DFT results

B2GP-PLYP-D3(BJ)//ωB97X-D3(BJ) run on gas-phase dissociative electron attachment e⁻ + AcOMe → CH3CO + OCH3⁻, parent molecule: methyl acetate (remark: not checked against measurements) finished: thermochemical reaction threshold ΔE(0 K) = 2.68 eV
r²SCAN-D4//ωB97X-D3(BJ) run on the gas-phase ion-pair formation e⁻ + FeCl2(CO) → FeCl(CO)⁺ + Cl⁻ + e⁻ (remark: not checked against measurements) finished: thermochemical reaction threshold ΔE(0 K) = 8.37 eV
ωB97M-V//ωB97X-D3(BJ) run on the gas-phase dissociative ionization e⁻ + HfF(OH)3 → Hf(OH)3 + F⁺ + 2 e⁻ (remark: not checked against measurements) finished: thermochemical reaction threshold ΔE(0 K) = 24.38 eV
ωB97M-V//ωB97X-D3(BJ) run on dissociative attachment process e + Ir(O)H → H + IrO⁻ in the gas phase (remark: not checked against measurements) finished: thermochemical reaction threshold ΔE(0 K) = 1.08 eV